Simulation summary

Task: estimate the r2SCAN with HSE06 band edges result for the Mo$_2$B/6H-SiC(000$\bar{1}$) interface (remark: this method failed its lab check).
Answer: electron barrier 1.22 eV and hole barrier 1.69 eV

Task: estimate the r2SCAN+rVV10 with HSE06 band edges result for an I$\bar{4}$2d CuAlTe$_2$(110)/I4/mmm CsAuCl$_3$(112) stack.
Answer: valence offset (film less substrate) 0.35 eV and conduction offset (film less substrate) 1.62 eV

Q: What does DFT-r2SCAN give for Bi substituting for Si at the type-B CoSi$_2$(111)/Si(111) interface (0.65×10¹⁴ atoms/cm²) (remark: the contact is strongly strained; an idealized interface; this method failed its lab check)?
A: The segregation energy (from the interior of Si) is -0.83 eV and the segregation energy (from the interior of CoSi2) is -2.09 eV.

Q: What does r2SCAN+rVV10 give for a film of Pcca BiGaO$_3$(010) on 4H SiC(11$\bar{2}$0)?
A: The work of separation is 1.21 J/m², the shortest distance across is 1.72 Å and the interface dipole is -2.24 eV.

Q: What does r2SCAN with HSE06 band edges give for the NbPt$_2$/BAs(001) interface (remark: this method failed its lab check)?
A: The electron barrier is 1.40 eV and the hole barrier is 0.37 eV.

Task: estimate the r2SCAN+rVV10 result for a film of P6$_3$/mmc CuAlO$_2$(10$\bar{1}$0) on P4$_2$/mnm TiO$_2$(100).
Answer: work of separation 1.52 J/m², shortest distance across 1.81 Å and interface dipole -0.95 eV

Task: estimate the r2SCAN+rVV10 with HSE06 band edges result for the Os(0001)/ZnO(10$\bar{1}$0) interface.
Answer: electron barrier 0.30 eV

Q: What does r2SCAN with HSE06 band edges give for Hf5Si3 on Si(001), with segregated Ca (remark: this method failed its lab check)?
A: The electron barrier is 0.24 eV and the hole barrier is 0.88 eV.